Computed values

HSE06 gives palmierite-type Ba3Nb2O8 (R-3m) a calculated direct band gap of 6.28 eV.
r²SCAN gives RhCaO3 (I4/m) an E_form of -1.91 eV atom⁻¹.
PBE0 gives Hf7AlSr16O32 (Pm) a volume per atom of 14.9 Å^3/atom.
r²SCAN predicts that Pd4Mn (I4/m) has a ρ of 10.71 g cm⁻³, a formation energy with respect to competing phases of 9 meV atom⁻¹, a crystal binding energy relative to isolated atoms of 4.22 eV atom⁻¹ and a DOS at the Fermi level of 0.97 per eV per atom.
HSEsol predicts that Ta2O5 (Fm-3m) has an E_form of -2.97 eV atom⁻¹. In experiments on Ta2O5 (phase not stated), the formation enthalpy is -489 kcal/mol, or -3.029 eV/atom (298 K).
r²SCAN predicts that NbNi4IrCuTe2 (C2/m) (element: Cu) has an average screening contribution to the Cu 2p3/2 shift of 0.36 eV.
HSE06 gives Sr3AlN3 (P63/m) a calculated bandgap energy of 1.37 eV.
r²SCAN predicts that ruthenium monoarsenide (Pm-3m) has an E_form of 0.07 eV atom⁻¹.
r²SCAN+rVV10 predicts that the dicesium oxalate (211) surface (Pbam) has a surface energy γ of 0.33 J/m².
G₀W₀@r²SCAN predicts that RaPo (Fm-3m) (start: r²SCAN) has a smallest direct energy gap from single-shot GW with r²SCAN orbitals and eigenvalues of 2.85 eV and a lowest direct bandgap relative to the fundamental bandgap (one-shot GW from r2SCAN) of 0.00 eV.
r²SCAN predicts that pyrochlore Hf2Dy2O7 has a rigidity modulus of 105 GPa and an elastic modulus of 265 GPa.
r²SCAN gives SnIr4Ta (I4/mmm) a volume per atom of 17.6 Å^3/atom.